Simulation summary

At the PBEsol on HSE06 geometries level, the Si_i defect in 4H-SiC [P6_3mc] (4H polytype, charge +1, spin 1/2, about C1 symmetry, nucleus: Si with 3 C at 1.84 to 1.86 Å and 6 Si at 2.31 to 2.36 Å, part of the defect, 2.36 Å from the atom with the most spin) (remark: this charge is never the stable one; probably depends on the cell's size; sensitive to the k-mesh; the isotropic part lacks core polarization) shows a ²⁹Si isotropic hyperfine coupling constant of -18.5 MHz and an anisotropic HF interaction constant b for ²⁹Si (defined by A∥ = a + 2b) of -2.59 MHz.